Simulation summary

Calculations on Si/Ti-terminated Ti5Si3(0001) with one Ti atom 1.1 Å below the surface replaced by N (N moves off-site on relaxation) with rev-vdW-DF2 (remark: this method missed its lab check on pure metals; not fully relaxed; a whole plane shifted sideways, so it may depend on the slab's size) yield a substitutional incorporation energy (N source: gaseous NH3 minus 3/2 H2, Ti sink: crystalline Ti) of 2.31 eV and a ΔE_seg (this site minus the equivalent site at 3.8 Å depth) of -0.93 eV.

With RPBE on rescaled rev-vdW-DF2 geometries, we obtain for Mg substituting for one Pt atom at a depth of 1.0 Å in Si-terminated PtSi(011) (indexed with b < a < c, Mg off-site after relaxation) (remark: the same calculation in rev-vdW-DF2 missed its lab check on pure metals) an E_sub (Mg replacing Pt, solid Mg and Pt as references) of 0.93 eV and a ΔE_seg (this site minus the equivalent site at 4.0 Å depth) of -0.71 eV.

Calculations on Mg substituting for one Al atom at a depth of 1.1 Å in Al-terminated Al3Ti(110) with RPBE on rescaled rev-vdW-DF2 geometries (remark: the same calculation in rev-vdW-DF2 missed its lab check on pure metals) yield an E_sub (Mg replacing Al, solid Mg and Al as references) of 0.92 eV and a ΔE_seg (this site minus the equivalent site at 4.0 Å depth) of -0.10 eV.

With r2SCAN+rVV10 on rescaled rev-vdW-DF2 geometries, we obtain for Rh(110) with one top-layer Rh atom replaced by Mg (remark: the same calculation in rev-vdW-DF2 missed its lab check on pure metals) an E_sub (Mg replacing Rh, solid Mg and Rh as references) of -1.94 eV and a ΔE_seg (this site minus the equivalent site at 5.2 Å depth) of -1.11 eV.

Calculations on Ni/Si-terminated NiSi(010) with one Si atom 1.6 Å below the surface replaced by Ti (axes chosen so that b < a < c) with RPBE on rescaled rev-vdW-DF2 geometries (remark: the same calculation in rev-vdW-DF2 missed its lab check on pure metals) yield an E_sub (Ti replacing Si, solid Ti and Si as references) of 0.33 eV and a ΔE_seg (this site minus the equivalent site at 5.0 Å depth) of -0.40 eV.

With r2SCAN+rVV10 on rescaled rev-vdW-DF2 geometries, we obtain for Al/Rh-terminated RhAl(110) with one outermost Al atom replaced by P (remark: the same calculation in rev-vdW-DF2 missed its lab check on pure metals) a substitutional incorporation energy (P source: gaseous PH3 minus 3/2 H2, Al sink: crystalline Al) of 0.48 eV and a ΔE_seg (this site minus the equivalent site at 4.3 Å depth) of -1.67 eV.

With rev-vdW-DF2, we obtain for Ta in place of one Pd atom 4.5 Å below the Pd(111) surface (remark: this method missed its lab check on pure metals) an E_sub (Ta replacing Pd, solid Ta and Pd as references) of -3.16 eV.

With r2SCAN+rVV10 on rescaled rev-vdW-DF2 geometries, we obtain for In in place of one Mo atom in the top plane of the Mo(110) surface (remark: the same calculation in rev-vdW-DF2 missed its lab check on pure metals) a substitutional incorporation energy (In source: gaseous InH3 minus 3/2 H2, Mo sink: crystalline Mo) of -3.36 eV and a ΔE_seg (this site minus the equivalent site at 4.4 Å depth) of -2.16 eV.

With RPBE on rescaled rev-vdW-DF2 geometries, we obtain for Zr substituting for one Al atom at a depth of 2.8 Å in Al-terminated RuAl(100) (remark: the same calculation in rev-vdW-DF2 missed its lab check on pure metals) an E_sub (Zr replacing Al, solid Zr and Al as references) of 0.03 eV and a ΔE_seg (this site minus the equivalent site at 5.8 Å depth) of 0.11 eV.

Calculations on Br substituting for one Mo atom at a depth of 0.6 Å in Si-terminated Mo3Si(110) (Br moves off-site on relaxation) with r2SCAN+rVV10 on rescaled rev-vdW-DF2 geometries (remark: the same calculation in rev-vdW-DF2 missed its lab check on pure metals; metastable, as the impurity lies lower away from the site) yield a substitution energy of Br for Mo (Br referenced to gas-phase HBr minus ½ H2, Mo to solid Mo) of 1.24 eV and a ΔE_seg (this site minus the equivalent site at 4.1 Å depth) of -3.86 eV.

Calculations on Zn substituting for one Si atom at a depth of 0.4 Å in Sc-terminated ScSi(010) (axes c < a < b) with r2SCAN+rVV10 on rescaled rev-vdW-DF2 geometries (remark: the same calculation in rev-vdW-DF2 missed its lab check on pure metals) yield an E_sub (Zn replacing Si, solid Zn and Si as references) of 0.73 eV.

Calculations on Ru(0001) with one top-layer Ru atom replaced by As with r2SCAN+rVV10 on rescaled rev-vdW-DF2 geometries (remark: the same calculation in rev-vdW-DF2 missed its lab check on pure metals) yield a substitutional incorporation energy (As source: gaseous AsH3 minus 3/2 H2, Ru sink: crystalline Ru) of -2.23 eV and a ΔE_seg (this site minus the equivalent site at 4.2 Å depth) of -2.41 eV.

Calculations on Br_Si in TiSi2(111) (C54 phase, Si termination, depth 0.6 Å) (indexed with a < b < c, Br off-site after relaxation) with rev-vdW-DF2 (remark: this method missed its lab check on pure metals; the clean surface is partly reconstructed) yield a substitution energy of Br for Si (Br referenced to gas-phase HBr minus ½ H2, Si to solid Si) of -0.90 eV and a ΔE_seg (this site minus the equivalent site at 4.4 Å depth) of -2.93 eV.

Calculations on one Cu atom filling a single Mo vacancy 3.1 Å beneath the Si-terminated (112) facet of tetragonal-phase MoSi2 with BEEF-vdW on rescaled rev-vdW-DF2 geometries (remark: the same calculation in rev-vdW-DF2 missed its lab check on pure metals) yield an E_sub (Cu replacing Mo, solid Cu and Mo as references) of 2.47 eV and a ΔE_seg (this site minus the equivalent site at 5.0 Å depth) of -0.48 eV.

Calculations on Al/Ni-terminated NiAl(110) with one Al atom 2.1 Å below the surface replaced by Ta with BEEF-vdW on rescaled rev-vdW-DF2 geometries (remark: the same calculation in rev-vdW-DF2 missed its lab check on pure metals) yield an E_sub (Ta replacing Al, solid Ta and Al as references) of 1.08 eV and a ΔE_seg (this site minus the equivalent site at 4.2 Å depth) of -0.32 eV.

Calculations on Cu(111) with one top-layer Cu atom replaced by Br (Br moves off-site on relaxation) with BEEF-vdW on rescaled rev-vdW-DF2 geometries (remark: the same calculation in rev-vdW-DF2 missed its lab check on pure metals) yield a substitution energy of Br for Cu (Br referenced to gas-phase HBr minus ½ H2, Cu to solid Cu) of -0.80 eV and a ΔE_seg (this site minus the equivalent site at 4.1 Å depth) of -3.08 eV.

Calculations on C in place of one Ir atom 3.5 Å below the Si-terminated IrSi(011) surface (axes b < a < c, C relaxes off the site) with r2SCAN+rVV10 on rescaled rev-vdW-DF2 geometries (remark: the same calculation in rev-vdW-DF2 missed its lab check on pure metals; a whole plane shifted sideways, so it may depend on the slab's size) yield an E_sub (C from CH4(g) − 2 H2(g), Ir to Ir(s)) of 4.49 eV.

With rev-vdW-DF2, we obtain for F in place of one Pt atom 4.6 Å below the Pt(111) surface (remark: this method missed its lab check on pure metals) a substitution energy of F for Pt (F referenced to gas-phase HF minus ½ H2, Pt to solid Pt) of 2.96 eV.

Calculations on Al/Sc-terminated Al3Sc(111) with one Al atom 4.9 Å below the surface replaced by Br with rev-vdW-DF2 (remark: this method missed its lab check on pure metals) yield a substitution energy of Br for Al (Br referenced to gas-phase HBr minus ½ H2, Al to solid Al) of 1.53 eV.

With r2SCAN+rVV10 on rescaled rev-vdW-DF2 geometries, we obtain for Ru in place of one Ti atom 2.2 Å below the Ti(0001) surface (remark: the same calculation in rev-vdW-DF2 missed its lab check on pure metals; magnetic, but relaxed without spin; run without spin, though it may be magnetic; a whole plane shifted sideways, so it may depend on the slab's size) an E_sub (Ru replacing Ti, solid Ru and Ti as references) of -0.59 eV and a ΔE_seg (this site minus the equivalent site at 4.5 Å depth) of -0.09 eV.

Calculations on the N_Rh substitutional defect 3.3 Å beneath the Si-terminated MnP-type RhSi(011) surface (indexed with b < a < c, N off-site after relaxation) with rev-vdW-DF2 (remark: this method missed its lab check on pure metals) yield a substitutional incorporation energy (N source: gaseous NH3 minus 3/2 H2, Rh sink: crystalline Rh) of 3.18 eV.

Calculations on Ir_Ti in a-Ti38B25N37 (arithmetic mean over sites) with r²SCAN (remark: not checked against measurements; a learned potential made the glass) yield a site-substitution energy against elemental bulk Ir and Ti of 3.11 eV.

With BEEF-vdW on rescaled rev-vdW-DF2 geometries, we obtain for Ag substituting for one Ta atom at a depth of 0.8 Å in Si-terminated TaSi2(10-12) (remark: the same calculation in rev-vdW-DF2 missed its lab check on pure metals) an E_sub (Ag replacing Ta, solid Ag and Ta as references) of 1.90 eV and a ΔE_seg (this site minus the equivalent site at 4.2 Å depth) of -2.01 eV.

Calculations on Si/Ti-terminated TiSi(210) with one Si atom 3.4 Å below the surface replaced by N (axes b < c < a, N relaxes off the site) with RPBE on rescaled rev-vdW-DF2 geometries (remark: the same calculation in rev-vdW-DF2 missed its lab check on pure metals) yield a substitutional incorporation energy (N source: gaseous NH3 minus 3/2 H2, Si sink: crystalline Si) of 1.49 eV and a ΔE_seg (this site minus the equivalent site at 5.0 Å depth) of -0.33 eV.

With RPBE on rescaled rev-vdW-DF2 geometries, we obtain for one Ta atom filling a monovacancy 3.1 Å beneath the W(100) surface (remark: the same calculation in rev-vdW-DF2 missed its lab check on pure metals) an E_sub (Ta replacing W, solid Ta and W as references) of -0.42 eV and a ΔE_seg (this site minus the equivalent site at 4.6 Å depth) of -0.16 eV.

Calculations on Al/Co-terminated CoAl(110) with one Al atom 2.1 Å below the surface replaced by Sn with rev-vdW-DF2 (remark: this method missed its lab check on pure metals) yield a substitutional defect formation energy with chemical potentials from solid α-Sn and solid Al of 1.68 eV and a ΔE_seg (this site minus the equivalent site at 4.1 Å depth) of -0.21 eV.

With r2SCAN+rVV10 on rescaled rev-vdW-DF2 geometries, we obtain for Ag in place of one Si atom 6.1 Å below the Si-terminated CoSi2(111) surface (remark: the same calculation in rev-vdW-DF2 missed its lab check on pure metals; the thin clean slab is slightly more stable with its upper planes slid) an E_sub (Ag replacing Si, solid Ag and Si as references) of 2.55 eV.

Calculations on B in place of one Al atom 1.1 Å below the Al-terminated Al3Ta(110) surface with RPBE on rescaled rev-vdW-DF2 geometries (remark: the same calculation in rev-vdW-DF2 missed its lab check on pure metals) yield a substitutional incorporation energy (B source: gaseous BH3 minus 3/2 H2, Al sink: crystalline Al) of 1.28 eV and a ΔE_seg (this site minus the equivalent site at 4.0 Å depth) of 0.67 eV.

Calculations on one F atom filling a monovacancy 1.8 Å beneath the Ir(100) surface with RPBE on rescaled rev-vdW-DF2 geometries (remark: the same calculation in rev-vdW-DF2 missed its lab check on pure metals; the real surface reconstructs, unlike this one) yield a substitution energy of F for Ir (F referenced to gas-phase HF minus ½ H2, Ir to solid Ir) of 4.72 eV and a ΔE_seg (this site minus the equivalent site at 3.8 Å depth) of 0.06 eV.

Calculations on Al substituting for one Nb atom at a depth of 4.1 Å in Si-terminated NbSi2(10-12) with RPBE on rescaled rev-vdW-DF2 geometries (remark: the same calculation in rev-vdW-DF2 missed its lab check on pure metals) yield an E_sub (Al replacing Nb, solid Al and Nb as references) of 3.01 eV.

Calculations on a single Cu-for-Ta substitution 0.6 Å deep in the N-terminated ε-TaN(10-11) slab with rev-vdW-DF2 (remark: this method missed its lab check on pure metals) yield an E_sub (Cu replacing Ta, solid Cu and Ta as references) of 1.75 eV and a ΔE_seg (this site minus the equivalent site at 3.7 Å depth) of -2.75 eV.